Computed values

Formula  Space group  System  Method  Substitution energy [eV]
SrSO3  No. 11  sulfur-site selenium (Se_S), 1 in 6  PBEsol  1.59